DFT results

formula  space group  case  method  ionization energy [eV]
Y₂SSe₂  Immm, orthorhombic  (0 1 0)-oriented surface, 11.2 Å film  WC  5.52